DFT results

Task: estimate the DFT-r2SCAN result for Mg4RhPt3 (space group P4/mmm).
Answer: theoretical bandgap 0.0 eV

Q: What does DFT-HSE06 give for Hf2ZrPd4Sb4 (space group I-42m)?
A: The theoretical bandgap is 0.9 eV.